We ran BEEF-vdW on rescaled rev-vdW-DF2 geometries on a substitutional Ga atom in the topmost atomic layer of the stepped Mo(321) surface (remark: the same calculation in rev-vdW-DF2 missed its lab check on pure metals) and found that its E_subst for Ga replacing Mo, with μ(Ga) = E(GaH3, gas) − (3/2)E(H2, gas) and μ(Mo) = E(solid Mo) per atom is -2.94 eV and its ΔE_seg (this site minus the equivalent site at 4.0 Å depth) is -1.56 eV. We ran rev-vdW-DF2 with HSE06 band edges on the W interstitial in ferroelectric orthorhombic HfO2 (chemical potentials referenced to the elemental phases) (remark: a lower state may be missing; not checked against measurements) and found that its formation energy (EF = Eg/2) is 6.42 eV and its stable charge state q at midgap EF is 2 e. When a Cu dopant on a Si site in alpha-quartz SiO2 (space group P3221, trigonal) (net magnetization 2 μB (q = -1), 1 μB (q = -2)) is calculated with DFT-HSE06 (remark: such energies were too low in their lab check), the vertical emission energy for recombination of a conduction band electron with the defect in charge state -1 is 2.39 eV, the vertical electron photoionization energy of the defect in charge state -2 is 4.49 eV, the vertical photoluminescence energy for hole capture at charge -2 is 3.33 eV and the Franck-Condon photoionization energy for hole release from charge -1 is 5.43 eV. When interstitial H near the GeO2/Ge(001) interface (amorphous GeO2 layer, 0.8 Å away from interface 1, bonded to 1 oxygen atom(s) when the charge is +1 and 1 when it is -1) is calculated with DFT-r2SCAN (remark: one site in one model; includes a wider rearrangement of the stack; the H stays a proton, with its electrons on the stack's own atoms; the same calculation in HSE06 missed its lab check), the effective electron correlation energy, U_eff, of the defect in charge state 0 is -0.34 eV.